Calculated properties

With DFT (PBEsol), we obtain for BaAs2O6 in C2/c (+1.5% uniaxial strain along [001], other dimensions held) a computed VBM–CBM gap of 2.8 eV. In experiments on SnAg2Te3 (phase not stated), the band gap is 0.08 eV (thermal gap, transport). Calculations on orthorhombic SnAg2Te3 in Cmc2_1 with DFT (PBEsol) (remark: doubtful: the gap is so narrow that the bands may be crossed or inverted) yield a computed VBM–CBM gap of 0.0 eV. Calculations on triclinic SrAs2Se3S in P1 (P1 configuration, 41% heteroatomic pairs) with DFT (PBEsol) yield a computed VBM–CBM gap of 0.8 eV. With HSE06 hybrid DFT, we obtain for Sc4Ir3 in R-3m a computed VBM–CBM gap of 0.0 eV. Calculations on monoclinic AlMn3Te6 in Pm (at p = 3 GPa) with DFT (PBEsol) yield a computed VBM–CBM gap of 0.0 eV. Calculations on monoclinic Ti3Co2O8 in C2/m with DFT (PBEsol) yield a computed VBM–CBM gap of 0.0 eV. With TPSS, we obtain for cubic AgCu4Pd in F-43m a computed VBM–CBM gap of 0.0 eV. With HSE06 hybrid DFT, we obtain for Pt4MgGa5 in Cm (-1% uniaxial strain along [001]) a computed VBM–CBM gap of 0.0 eV. Calculations on rhombohedral InKO2 in R-3m (cell parameters taken from KPrO2) with PBEsol+SOC yield a computed VBM–CBM gap of 1.2 eV. With HISS, we obtain for rhombohedral Ni9TiZrY in R3m ((0001) in-plane biaxial strain of +1%) a computed VBM–CBM gap of 0.0 eV. With rev-vdW-DF2, we obtain for LaClAt2 in R3m (+2% biaxial strain in the (0001) plane) a computed VBM–CBM gap of 1.7 eV. With r2SCAN+rVV10, we obtain for VMo5Si2 in P-4m2 (on the lattice of VMo5Ge2) a computed VBM–CBM gap of 0.0 eV.